DFT results

Compound, Space group, System, measured, Functional, Formation energy [eV/atom]
La2NiPtO6, P21/c, -, -, r²SCAN+U, -2.46
α-Sr2Cu(BO3)2, -, -, -, r²SCAN, -2.62
Ca0.25Ba0.75F2, "Pnma, #62", randomly substituted solid solution, -, r²SCAN, -4.15
HgNp2Br8, C2/m, -, -, r²SCAN+rVV10, -1.40
rhombohedral CoZrF6, -, -, -, r²SCAN+U, -3.40
rhombohedral ordered Hg0.5Cd0.5Se0.5S0.5, "R3m, #160", -, -, r²SCAN+rVV10, -0.48
NiTi0.25Mn0.75O3, "R-3, #148", randomly substituted solid solution, -, r²SCAN+U, -1.85
beta-FeSO4, -, -, FeSO4 (phase not stated): formation enthalpy -220.5 kcal/mol (298 K), r²SCAN+U, -1.64
monoclinic Mg2V4O9, "C2/c, #15", -, -, r²SCAN, -2.74
orthorhombic Ti4GeN2, "Cmcm, #63", -, -, r²SCAN, -1.41
GaP0.923N0.077, "F-43m, #216", randomly substituted solid solution, -, r²SCAN, -0.49
trigonal Bi2Sn2Te5, "P-3m1, #164", -, -, r²SCAN+rVV10, -0.25
orthorhombic SrSnO3, "Imma, #74", -, -, r²SCAN, -2.48
monoclinic Ca4Ni3C5, "C2/m, #12", -, -, r²SCAN, -0.26
Ga0.25Fe0.75N, F-43m, random alloy, -, r²SCAN, -0.22
BaSr3Ni, I4mm, -, -, r²SCAN+rVV10, 0.04
Sr0.75Ca2.25SiO, Pnma, random alloy, -, r²SCAN+rVV10, -1.62
β-BiTaO4, -, -, -, r²SCAN, -2.42
cubic NaLuPd6O8, "Pm-3, #200", -, -, r²SCAN, -1.25
beta-Sn, "I41/amd, #141", -, "Sn (grey, Fd-3m): formation enthalpy -2.09 kJ/mol (298 K, relative to white Sn)", r²SCAN, 0.13
tetragonal BaCuSi, "P4/nmm, #129", -, -, r²SCAN+rVV10, -0.32
CdTe0.629Se0.371, F-43m, random alloy, -, r²SCAN+rVV10, -0.58
BaZr0.476Ti0.524O3, "Pm-3m, #221", randomly substituted solid solution, -, r²SCAN, -3.49
monoclinic BaV3O8, "P21/m, #11", -, -, r²SCAN+U, -2.67
1:2 ordered perovskite Ba3MgNb2O9, -, -, -, r²SCAN, -3.21
Mo0.381Cr0.619Si2, "P6222, #180", randomly substituted solid solution, -, r²SCAN, -0.30
Ca0.75Sr0.25Rh2Ge2, "I4/mmm, #139", randomly substituted solid solution, -, r²SCAN, -0.86
cubic Ni2VGa, "Fm-3m, #225", -, -, r²SCAN, -0.30
trigonal Bi2Se, "P-3m1, #164", -, -, r²SCAN+rVV10, -0.24
Pt0.619Nb0.381Se2, P-3m1, random alloy, -, r²SCAN+rVV10, -0.59
AgGa0.9In0.1O2, R-3m, random alloy, -, r²SCAN, -1.40
Ni3Si0.5Ga0.5, Pm-3m, random alloy, -, r²SCAN, -0.36